Simulation summary

Within a learned potential, on a structure that the potential relaxed and DFT didn't, La2HfO5 [Pnma] is found to have a V<sub>MLIP</sub> (MLIP-relaxed geometry, not DFT-relaxed) of 13.17 A^3/atom, a MLIP formation energy (MLIP-relaxed structure, no DFT relaxation) of -3.820 eV per atom and a ΔE<sub>MLIP</sub> vs. competing phases (MLIP-relaxed, not DFT-relaxed) of 63 meV/atom.

Mo<sub>2</sub>Au<sub>2</sub>CoTe<sub>5</sub> [P2<sub>1</sub>/m] was studied in r2SCAN+rVV10, where its decomposition energy (negative if stable) equals 52 meV/atom and its cohesive energy of the solid equals 3.88 eV per atom.

ZnTi2GeS6 [No. 2] was studied in r2SCAN+rVV10, where its cell volume per atom equals 19.6 A^3/atom.

Within DFT-r2SCAN, MoZr<sub>2</sub>GaN<sub>5</sub> [P2<sub>1</sub>/c] is found to have a cell volume per atom of 12.2 A^3/atom.

GaF [P4/nmm] (no spin) was studied in DFT-HSE06, where its cell volume per atom equals 17.5 A^3/atom.

Within r2SCAN+rVV10, GaCoSe<sub>3</sub> [Cmc2<sub>1</sub>] is found to have a cell volume per atom of 21.2 A^3/atom.

Within r2SCAN+U, AcCuO3 [No. 221] is found to have a bulk modulus K of 169 GPa.

Os<sub>4</sub>NiVSc<sub>2</sub>B<sub>2</sub> [P4/mbm] was studied in DFT-PBEsol, where its volumetric mass density equals 12.94 g/cc, its decomposition energy (negative if stable) equals -10 meV/atom and its total DOS at the Fermi energy equals 0.49 per eV per atom.

Within DFT-r2SCAN, tetragonal Fe2B [I4/mcm] is found to have a calculated band gap of 0.00 eV. In the lab, it shows a band gap of 0 eV (a metal, no gap).

In<sub>11</sub>C<sub>20</sub>F<sub>17</sub> [P1] was studied in r2SCAN+rVV10, where its cell volume per atom equals 14.6 A^3/atom.

Ni<sub>2</sub>Mg<sub>4</sub>GeO<sub>8</sub> [I4/mmm] was studied in r2SCAN+U, where its volumetric mass density equals 4.71 g/cc and its decomposition energy (negative if stable) equals 12 meV/atom.

Within r2SCAN+rVV10, CdTh<sub>5</sub>As<sub>4</sub> [R-3m] is found to have a cell volume per atom of 27.8 A^3/atom.

Sc<sub>2</sub>Cd<sub>2</sub>Ba<sub>3</sub>P<sub>2</sub>O<sub>5</sub>(001) [I4/mmm] was studied in DFT-r2SCAN (remark: may be polar), where its surface energy γ equals 0.97 J/m2.

InNi<sub>3</sub>IO<sub>8</sub> [P-1] was studied in r2SCAN+U, where its volumetric mass density equals 5.54 g/cc and its decomposition energy (negative if stable) equals 295 meV/atom.

CdGaAsO [P2] was studied in r2SCAN+rVV10, where its magnetic moment equals 0.00 Bohr magnetons per atom.

Hf<sub>2</sub>NiGeTe<sub>5</sub> [R-3m] was studied in PET-OMat, harmonic, on a structure that the potential relaxed and DFT didn't, where its frequency of the softest zone-centre optic mode with a machine-learning interatomic potential (negative when imaginary) equals 6 1/cm, its ML-potential frequency of the top Gamma-point phonon excluding the LO shift equals 223 1/cm, its minimum phonon frequency over cell-doubling q-points with a machine-learned interatomic potential (negative values denote imaginary frequencies) equals 3 1/cm, its imaginary soft-mode frequency from an ML potential (most negative value, 0 if none) equals 0 1/cm, its upper limit of the phonon spectrum predicted by an ML potential equals 224 1/cm and its average phonon frequency from a machine-learning interatomic potential equals 111 1/cm.